We ran r2SCAN with spin–orbit coupling on holes in rhodium tin telluride RhSnTe (P21/c, No. 14) (remark: The undoped crystal's own electrons and holes change the coefficient by 10 μV/K or more up to 10¹⁸ per cm³ at 300 K, up to 10¹⁹ at 600 K and up to 10²⁰ at 900 K, and the second set's often at heavier doping and lower temperature too. Those values hang on the gap, and on giving electrons and holes the same relaxation time. r2SCAN usually makes a gap too narrow. HSE06 gives these bands a gap of 0.49 eV) and found that its S at carrier concentration 1e+18 cm⁻³ and T = 300 K is 395 μV K⁻¹, its S at carrier concentration 1e+19 cm⁻³ and T = 300 K is 229 μV K⁻¹, its S at carrier concentration 1e+20 cm⁻³ and T = 300 K is 122 μV K⁻¹ and its S at carrier concentration 1e+21 cm⁻³ and T = 300 K is 51 μV K⁻¹.
When conduction electrons in La2GeI2 (R-3m, No. 166) is calculated with r2SCAN with spin–orbit coupling (remark: The undoped crystal's own electrons and holes change the coefficient by 10 μV/K or more up to 10¹⁹ per cm³ at 600 K and up to 10²⁰ at 900 K, and the second set's often at heavier doping and lower temperature too. Those values hang on the gap, and on giving electrons and holes the same relaxation time. r2SCAN usually makes a gap too narrow. HSE06 gives these bands a gap of 0.60 eV), the S at carrier concentration 1e+18 cm⁻³ and T = 600 K is -366 μV K⁻¹, the S at carrier concentration 1e+19 cm⁻³ and T = 600 K is -436 μV K⁻¹, the S at carrier concentration 1e+20 cm⁻³ and T = 600 K is -253 μV K⁻¹ and the S at carrier concentration 1e+21 cm⁻³ and T = 600 K is -72 μV K⁻¹.
We ran DFT-r2SCAN on the Zr-Ga compound Zr2Ga3 (Fdd2, No. 43) and found that its root-mean-square Fermi velocity is 0.41 ×10⁶ m/s, its logarithmic moment ωln of the Eliashberg function is 17 meV, its ħω̄_2 is 19 meV, its λ⟨(ħω)²⟩ is 130 meV², its phonon energy at which the cumulative electron-phonon coupling λ(ω) reaches half its total is 18 meV and its high-energy cut-off of the phonon spectrum is 31 meV.
We ran DFT-r2SCAN on HfZrON2 (I4mm, No. 107) and found that its effective e33 along the optimum direction is 0.06 C m⁻², its highest longitudinal piezoelectric charge constant d is 0.2 pC/N, its largest shear component of the piezoelectric strain tensor is 0.4 pC/N, its absolute value of the hydrostatic piezoelectric modulus dh is 0.2 pC/N, its maximum g33 over all directions is 3.3 mV m/N and its highest thickness coupling coefficient k_t² is 0.0 %.
When holes in Ca3InAs2N (Immm) is calculated with r2SCAN with spin–orbit coupling (remark: The undoped crystal's own electrons and holes change the coefficient by 10 μV/K or more up to 10¹⁹ per cm³ at 300 K, up to 10²⁰ at 600 K and up to 10²⁰ at 900 K, and the second set's often at heavier doping and lower temperature too. Those values, of which some even have their sign reversed, hang on the gap, and on giving electrons and holes the same relaxation time. r2SCAN usually makes a gap too narrow. HSE06 gives these bands a gap of 0.02 eV), the S at carrier concentration 1e+18 cm⁻³ and T = 900 K is -95 μV K⁻¹, the S at carrier concentration 1e+19 cm⁻³ and T = 900 K is -77 μV K⁻¹, the S at carrier concentration 1e+20 cm⁻³ and T = 900 K is 96 μV K⁻¹ and the S at carrier concentration 1e+21 cm⁻³ and T = 900 K is 115 μV K⁻¹.
We ran r2SCAN and r2SCAN+rVV10 on K2AgAs (Cmcm) and found that its static dielectric constant ε0 is 10.3.
We ran DFT-r2SCAN on the silver rhodium sulfide AgRhS2 (R3m, No. 160) (remark: has imaginary modes; without LO-TO splitting) and found that its highest optical phonon frequency at Γ is 384 1/cm.
We ran HSE06 with spin–orbit coupling on holes in yttrium magnesium aluminum sulfide Y3MgAlS7 (P63, No. 173) and found that its S at carrier concentration 1e+18 cm⁻³ and T = 600 K is 620 μV K⁻¹, its S at carrier concentration 1e+19 cm⁻³ and T = 600 K is 423 μV K⁻¹, its S at carrier concentration 1e+20 cm⁻³ and T = 600 K is 236 μV K⁻¹ and its S at carrier concentration 1e+21 cm⁻³ and T = 600 K is 79 μV K⁻¹.
When K2P2O5F2 (C2/c, No. 15) is calculated with DFT-HSE06, the electronic contribution to the dielectric constant is 2.06, the refractive index (RI) is 1.44, the birefringence is 0.034, the below-gap reflectance is 0.032 and the optical polarizability is 10.7 Å³ per formula unit.
When the strontium cadmium antimonide SrCd2Sb2 (P-3m1, No. 164) is calculated with r2SCAN+rVV10 (remark: without LO-TO splitting), the highest optical phonon frequency at Γ is 140 1/cm.
We ran r2SCAN+rVV10 on GeAs2Te4 (Pnma, No. 62) and found that its F_vib(50 K) is 18 meV/atom, its F_vib(100 K) is 11 meV/atom, its F_vib(200 K) is -19 meV/atom, its F_vib(298 K) is -60 meV/atom, its F_vib(600 K) is -231 meV/atom and its F_vib(1000 K) is -518 meV/atom.
When W2Ga5 (P4/mbm) is calculated with DFT-r2SCAN, the highest phonon frequency ω_max is 267 1/cm, the mean phonon frequency is 151 1/cm, the Debye characteristic temperature from the first moment of the phonon spectrum is 289 K, the width of the widest forbidden frequency range between phonon bands is 0 1/cm, the zero-point energy correction is 28.0 meV/atom and the gravimetric heat capacity at constant volume (298 K) is 0.232 J/g·K.
We ran HSE06 with spin–orbit coupling on holes in Sc2GeSe4 (Fd-3m, No. 227) and found that its S at carrier concentration 1e+18 cm⁻³ and T = 900 K is 640 μV K⁻¹, its S at carrier concentration 1e+19 cm⁻³ and T = 900 K is 532 μV K⁻¹, its S at carrier concentration 1e+20 cm⁻³ and T = 900 K is 336 μV K⁻¹ and its S at carrier concentration 1e+21 cm⁻³ and T = 900 K is 142 μV K⁻¹.
We ran DFT-HSE06 on Bi 4f7/2 in pyroxene-type BiGaO3 and found that its binding energy EB (E_VBM = 0) is 155.67 eV.
We ran r2SCAN+U on BiMg2FeO6 (R3) (at 300 K) and found that its lattice thermal conductivity (κl) along [100] is 8.6 W m-1 K-1, its LTC along the b-axis is 8.6 W m-1 K-1 and its c-axis lattice thermal conductivity is 9.3 W m-1 K-1.
We ran r2SCAN with spin–orbit coupling on conduction electrons in perovskite calcium zirconium sulfide and found that its S at carrier concentration 1e+18 cm⁻³ and T = 900 K is -726 μV K⁻¹, its S at carrier concentration 1e+19 cm⁻³ and T = 900 K is -528 μV K⁻¹, its S at carrier concentration 1e+20 cm⁻³ and T = 900 K is -331 μV K⁻¹ and its S at carrier concentration 1e+21 cm⁻³ and T = 900 K is -139 μV K⁻¹.
When Sr2NdSbO6 (P21/c) is calculated with DFT-r2SCAN, the ΔEf is -2.85 eV per atom.
We ran HSE06 with spin–orbit coupling on holes in indium sulfide In2S5 (Cc, No. 9) and found that its S at carrier concentration 1e+18 cm⁻³ and T = 300 K is 640 μV K⁻¹, its S at carrier concentration 1e+19 cm⁻³ and T = 300 K is 442 μV K⁻¹, its S at carrier concentration 1e+20 cm⁻³ and T = 300 K is 252 μV K⁻¹ and its S at carrier concentration 1e+21 cm⁻³ and T = 300 K is 81 μV K⁻¹.
When the gallium aluminum oxide GaAl7O12 (R-3, No. 148) is calculated with DFT-r2SCAN, the Fröhlich binding energy for holes is 662 meV and the electron polaron binding energy (Fröhlich model) is 171 meV.
We ran DFT-r2SCAN on aluminum titanate (Cmc21, No. 36) and found that its energy above the hull (EAH) is 34 meV/atom, its crystal binding energy relative to isolated atoms is 6.54 eV per atom and its calculated density is 3.70 g/cc. As measured, Al2TiO5 (Cmcm) has a density of 3.73 g/cm³ (298 K).
We ran DFT-r2SCAN on ZrNbO4F (P2221) and found that its highest polar LO phonon frequency is 930 1/cm.
We ran DFT-r2SCAN on wurtzite CdS (P63mc) and found that its VBM shift per unit temperature at 300 K excluding lattice expansion is 0.24 meV/K, its zero-point shift ΔE_VBM without lattice expansion is 52 meV and its phonon-induced shift of the valence band top at T = 300 K in a fixed cell is 104 meV.
We ran DFT-r2SCAN on Na6CdO4 (P42/nmc) and found that its highest phonon frequency ω_max is 496 1/cm, its frequency of the uppermost LO branch as q → 0 is 494 1/cm, its mean phonon frequency is 247 1/cm, its Debye characteristic temperature from the first moment of the phonon spectrum is 474 K, its width of the widest forbidden frequency range between phonon bands is 9 1/cm and its zero-point energy correction is 45.9 meV/atom.
When conduction electrons in actinium bromide (P63/m, No. 176) is calculated with HSE06 with spin–orbit coupling, the S at carrier concentration 1e+18 cm⁻³ and T = 300 K is -451 μV K⁻¹, the S at carrier concentration 1e+19 cm⁻³ and T = 300 K is -257 μV K⁻¹, the S at carrier concentration 1e+20 cm⁻³ and T = 300 K is -96 μV K⁻¹ and the S at carrier concentration 1e+21 cm⁻³ and T = 300 K is -17 μV K⁻¹.